{"formula": "Bi₃PY₄", "sg": "Cmmm, no. 65", "xc": "r²SCAN+rVV10", "mean interband ε2 from 800 to 2500 nm": 10}
{"formula": "ScHf2Ga9", "sg": "P4/mmm", "xc": "DFT-r2SCAN", "mean interband ε2 from 800 to 2500 nm": 42}
{"formula": "La2Co2Cl", "sg": "P-6m2", "xc": "DFT-r2SCAN", "mean interband ε2 from 800 to 2500 nm": 20}
{"formula": "B₇RhSc₃", "sg": "Cmcm, no. 63", "xc": "DFT-r2SCAN", "mean interband ε2 from 800 to 2500 nm": 25}
{"formula": "PdCu6Zn", "sg": "P-6m2", "xc": "DFT-r2SCAN", "mean interband ε2 from 800 to 2500 nm": 35}
{"formula": "Au₂Pd₂Sn", "sg": "Imma, no. 74", "xc": "DFT-r2SCAN", "mean interband ε2 from 800 to 2500 nm": 29}
{"formula": "InLa₃Te₂", "sg": "Immm, no. 71", "xc": "r²SCAN+rVV10", "mean interband ε2 from 800 to 2500 nm": 22}
{"formula": "Hf2CrAl3", "sg": "P63/mmc", "xc": "DFT-r2SCAN", "mean interband ε2 from 800 to 2500 nm": 29}